First-principles data

compound  space group  method  remark  result
La2FeAl  Cm  r²SCAN  metallic, and in good metals electrons carry most of the heat  Pugh's ductility index (B/G) 2.87; longitudinal acoustic velocity 2.80 km s⁻¹; transverse elastic wave velocity vt 1.37 km s⁻¹; average sound velocity 1.54 km s⁻¹; Debye temperature θD 151 K; minimum lattice thermal conductivity κ_min 0.33 W/m·K
TlV5S8  Cm  r2SCAN shifted to the HSE06 gap  -  RI (long-wavelength limit) 3.43; ε∞ 11.8; refractive index at a wavelength of 589 nm 3.38; birefringence in the long-wavelength limit 0.276; double refraction for 589 nm light 0.659; direct absorption onset at α = 1 μm⁻¹ 1.48 eV
K2Sb2(SO4)F6  P21/c  r²SCAN  -  computed Eg (direct) 4.92 eV; computed band gap in the presence of spin-orbit coupling 4.87 eV
Mn-Pd-Au compound MnPd3Au2  Cmmm  r²SCAN  -  color coordinate L* 80; CIE 1976 a* coordinate -1; b* coordinate in CIELAB colour space 2; CIELAB chroma C* 2
Mg-Ag-Ga compound Mg3Ag2Ga  P4/mmm  r²SCAN  -  n(Ag 4d) per atom summed over filled states 9.9; DOS-weighted average of E − EF over occupied Ag 4d states -5.43 eV; n(Ga 4s) per atom summed over filled states 1.6; DOS-weighted average of E − EF over occupied Ga 4s states -6.14 eV; n(Ga 4p) per atom summed over filled states 3.1; DOS-weighted average of E − EF over occupied Ga 4p states -2.96 eV
manganese iron cobalt phosphide Mn2FeCoP2  Pmc21  r²SCAN  -  average QTAIM atomic volume of Mn 10.1 Å³; average QTAIM atomic volume of Fe 10.3 Å³; average QTAIM atomic volume of Co 10.5 Å³; average QTAIM atomic volume of P 14.5 Å³
In-Sn-Bi compound In2SnBi3  P21/m  r2SCAN+rVV10  -  average In Bader charge 0.20 e; average Sn Bader charge -0.08 e; average Bi Bader charge -0.11 e
Au2In3Sn  R3m  r²SCAN  -  rigidity modulus 19.6 GPa; Young modulus 53.7 GPa; Poisson's coefficient ν 0.37; ρ 9.83 g/cm³; bulk modulus (K) 69.4 GPa; universal elastic anisotropy (AU) 0.06
tantalum molybdenum silicide Ta2MoSi6  C222  r²SCAN  -  tantalum 5d density of states at the Fermi energy per eV per tantalum atom 0.57; molybdenum 4d density of states at the Fermi energy per eV per molybdenum atom 0.54; silicon 3p density of states at the Fermi energy per eV per silicon atom 0.074
Ba3Cr2PuO9  P-3m1  r2SCAN+U  -  average Ba Bader charge 1.58 e; average Cr Bader charge 1.89 e; average Pu Bader charge 2.57 e; average O Bader charge -1.23 e
Sr-Pd-Ga-Al compound SrPd4Ga2Al  R-3m  r²SCAN  -  computed electronic band gap 0.00 eV
Sm-Cu-Al compound SmCu4Al8  I4/mmm  r²SCAN  -  average Sm Bader charge 1.26 e; average Cu Bader charge -1.43 e; average Al Bader charge 0.56 e
Dy2Mn3Cu9P7  P-6  r²SCAN  -  bulk modulus 120 GPa
Nb5Al3B  P63/mcm  r²SCAN  -  elastic constant C11 331 GPa; elastic constant C12 87.7 GPa; elastic constant C13 102 GPa; elastic constant C33 295 GPa; elastic constant C44 121 GPa
Tl2MnBrCl3  Immm  r2SCAN+U+rVV10  -  formation energy from the elements -1.27 eV per atom
K2PO2N  Cmcm  r2SCAN shifted to the HSE06 gap  -  RI (long-wavelength limit) 1.63; ε∞ 2.66; refractive index at a wavelength of 589 nm 1.65; birefringence in the long-wavelength limit 0.063; double refraction for 589 nm light 0.069; Abbe number 55
barium gallium bismuth phosphide Ba2GaBiP  P21/m  r2SCAN+rVV10  -  Im ε_inter at ħω = 0.5 eV 4.4; Im ε_inter at ħω = 0.75 eV 3.5; Im ε_inter at ħω = 1 eV 6.8; Im ε_inter at ħω = 1.25 eV 8.1; Im ε_inter at ħω = 1.5 eV 7.2; Im ε_inter at ħω = 2 eV 6.1
rubidium lead fluoride RbPb2F5  Immm  r²SCAN  -  c-axis hole mass mh,c 3.1 mₑ; hole effective mass along a 4.2 mₑ; effective mass of holes in the b direction 14 mₑ
cesium bismuth oxide Cs3BiO4  Imm2  HSE  -  computed Eg (direct) 3.64 eV; computed band gap in the presence of spin-orbit coupling 3.63 eV; computed direct gap Eg,dir with spin-orbit coupling included 3.63 eV
CsLa2CuTeSe3  Cmcm  r2SCAN+rVV10  -  band center ε_4p − E_VBM of occupied Se states -2.33 eV
hafnium indium antimonide Hf6In5Sb  Cmmm  r²SCAN  -  Im ε_inter at ħω = 0.5 eV 45; Im ε_inter at ħω = 0.75 eV 28; Im ε_inter at ħω = 1 eV 24; Im ε_inter at ħω = 1.25 eV 24; Im ε_inter at ħω = 1.5 eV 22; Im ε_inter at ħω = 2 eV 20
gold indium telluride Au2InTe  P4/mmm  r²SCAN  -  ħω_p 7.92 eV; rms Fermi velocity ⟨v_F²⟩^(1/2) 12.5 ×10⁵ m/s; ρλ 10.3 ×10⁻¹⁶ Ω m²; min. plasma freq. 7.48 eV; largest intraband plasma frequency 8.12 eV; best-axis ρλ 9.64 ×10⁻¹⁶ Ω m²
Hf3NiC  Cmcm  r²SCAN  -  hafnium 5d density of states at the Fermi energy per eV per hafnium atom 0.70; nickel 3d density of states at the Fermi energy per eV per nickel atom 0.51; carbon 2p density of states at the Fermi energy per eV per carbon atom 0.092
Rh-Ir-Cu compound Rh5Ir6Cu  Immm  r²SCAN  -  computed electronic band gap 0.00 eV